Relaxed structures from a DFT study of Ge on Ga's site next to N on O's site in Ga2O3 (C2/m); on the Ga site with 4 O at a mean 1.84 Å and the O site with 3 Ga at a mean 1.87 Å

They can include metastable forms, forms that only their symmetry keeps from distorting, and reference structures, such as a clean host or a free molecule. Many lattices were held, and may come from another functional. Learned potentials proposed many of the starting structures, and made any amorphous part.

A supercell with the defect (67 Ga, 1 Ge, 1 N and 101 O atoms, charge +1, net moment 1 μB), relaxed in HSE06:
170
Lattice="-3.3507 -4.5598 -11.2842 -1.3888 -12.1593 5.641 -10.8679 6.0797 -5.6454" pbc="T T T"
Ga -13.517 1.521 -15.273
O -13.056 -4.566 -13.483
O -13.057 -1.519 -13.497
O -13.056 1.524 -13.498
Ga -10.173 -3.045 -12.959
Ga -10.174 -0.013 -12.955
O -9.192 -4.564 -12.653
O -9.186 -1.529 -12.662
Ga -13.415 -6.08 -12.326
Ga -13.403 -3.036 -12.341
Ga -13.397 0.001 -12.34
O -5.385 -4.561 -11.657
O -11.512 -3.043 -11.656
O -11.513 -0.002 -11.653
O -11.509 -6.087 -11.61
O -13.565 -7.59 -10.91
O -7.441 -6.081 -10.923
O -13.56 -4.572 -10.909
O -7.446 -3.047 -10.923
O -13.564 -1.524 -10.927
Ga -11.681 -10.656 -10.25
Ga -11.681 -7.631 -10.269
Ga -11.672 -4.533 -10.271
Ga -5.546 -6.078 -10.238
Ga -5.555 -3.04 -10.24
Ga -11.68 -1.512 -10.245
Ga -11.682 1.509 -10.238
O -3.634 -6.079 -9.924
O -9.78 -4.567 -9.901
O -9.772 -1.522 -9.915
O -9.77 1.52 -9.92
O -9.794 -7.595 -9.83
Ga -8.778 -9.124 -9.62
Ga -8.768 -6.075 -9.627
Ga -8.785 -3.042 -9.628
Ga -8.783 -0.002 -9.625
O -12.024 -12.167 -9.088
O -12.039 -9.129 -9.095
O -5.891 -7.593 -9.076
O -5.89 -4.558 -9.081
O -12.025 -3.041 -9.089
O -5.905 -1.523 -9.08
O -12.024 -0.002 -9.078
O -12.011 3.033 -9.075
O -12.028 -6.07 -9.014
O -8.328 -12.159 -7.85
O -8.317 -6.063 -7.85
O -8.319 -9.119 -7.848
O -8.36 -3.051 -7.843
O -8.333 -0.006 -7.849
Ga -5.441 -13.672 -7.294
Ga -5.44 -10.636 -7.301
Ga -11.606 -9.155 -7.319
Ga -5.416 -7.597 -7.308
Ge -11.578 -6.054 -7.315
Ga -5.421 -4.558 -7.31
Ga -11.601 -3.013 -7.317
Ga -5.451 -1.522 -7.307
Ga -11.57 0.003 -7.303
Ga -11.564 3.037 -7.295
O -10.575 4.563 -7.051
O -4.451 -12.156 -7.007
O -10.585 -10.647 -7.024
O -4.442 -9.122 -7.01
N -10.592 -7.562 -7.009
O -4.436 -6.076 -7.018
O -10.632 -4.59 -7.045
O -4.446 -3.031 -7.013
O -10.589 -1.525 -7.012
O -10.579 1.517 -7.013
Ga -8.665 -13.681 -6.695
Ga -8.667 -10.641 -6.691
Ga -8.608 -7.595 -6.685
Ga -8.627 -4.56 -6.677
Ga -2.543 -3.042 -6.694
Ga -8.675 -1.52 -6.686
Ga -8.669 1.519 -6.696
O -12.865 -6.054 -6.094
O -6.781 -13.681 -6.004
O -6.776 -10.639 -6.004
O -12.921 -9.124 -6.004
O -6.758 -7.592 -6.007
O -6.755 -4.553 -6.005
O -6.785 -1.528 -6.004
O -6.786 1.52 -6.012
O -8.835 -12.158 -5.283
O -8.818 -9.118 -5.285
O -8.814 -6.055 -5.282
O -2.7 -4.556 -5.279
O -8.838 -3.056 -5.286
O -2.681 -1.491 -5.278
O -8.834 -0.008 -5.278
O -8.833 3.041 -5.291
Ga -6.949 -12.16 -4.595
Ga -6.934 -9.124 -4.592
Ga -13.076 -7.631 -4.583
Ga -6.921 -6.075 -4.586
Ga -6.932 -3.037 -4.595
Ga -6.948 -0.004 -4.596
Ga -6.942 3.033 -4.604
O -11.131 -7.597 -4.409
O -5.029 -15.2 -4.276
O -5.036 -12.159 -4.266
O -5.026 -9.117 -4.27
O -5.017 -6.079 -4.267
O -11.154 -4.554 -4.297
O -5.019 -3.034 -4.268
O -11.16 -1.518 -4.265
O -5.033 0 -4.276
O -11.156 1.52 -4.266
Ga -4.052 -13.68 -3.978
Ga -4.049 -10.639 -3.981
Ga -10.162 -9.125 -3.998
Ga -4.031 -7.6 -3.979
Ga -10.164 -6.072 -3.994
Ga -4.035 -4.557 -3.978
Ga -10.168 -3.034 -3.976
Ga -4.038 -1.512 -3.982
Ga -10.169 0.001 -3.974
Ga -10.166 3.04 -3.986
O -7.29 -10.639 -3.439
O -7.28 -7.597 -3.442
O -7.27 -4.554 -3.437
O -7.286 -1.525 -3.43
O -7.287 1.516 -3.444
O -3.586 -13.673 -2.204
O -3.589 -10.639 -2.206
O -9.727 -9.114 -2.223
O -3.574 -7.602 -2.204
O -9.724 -6.085 -2.223
O -3.585 -4.557 -2.202
O -9.713 -3.039 -2.2
O -3.578 -1.518 -2.209
O -3.578 1.516 -2.212
Ga -6.838 -10.636 -1.667
Ga -6.823 -7.6 -1.668
Ga -6.814 -4.561 -1.666
Ga -6.829 -1.523 -1.657
O -5.857 -12.159 -1.374
O -5.84 -9.123 -1.374
O -5.834 -6.083 -1.374
O -11.968 -4.556 -1.388
O -5.844 -3.038 -1.338
Ga -3.962 -12.155 -1.061
Ga -10.056 -7.603 -1.054
Ga -10.06 -4.567 -1.058
Ga -3.926 0.001 -1.051
Ga -3.934 -9.115 -1.047
Ga -3.925 -6.079 -1.047
Ga -3.922 -3.038 -1.048
O -2.042 -9.122 -0.357
O -8.167 -7.6 -0.375
O -2.039 -6.077 -0.359
O -8.164 -4.561 -0.373
O -2.036 -3.038 -0.359
O -10.22 -6.078 0.346
O -4.074 -10.659 0.364
O -4.092 -7.602 0.364
O -4.095 -4.553 0.367
Ga -2.202 -10.604 1.066
Ga -2.205 -7.583 1.055
Ga -2.201 -4.554 1.053
O -6.417 -9.123 1.363
O -6.421 -6.078 1.369
Ga -5.432 -10.641 1.656
Ga -5.434 -7.6 1.66
O -2.496 -12.162 2.17
O -2.548 -9.105 2.214
O -2.547 -6.071 2.21
Ga -2.088 -12.156 3.97
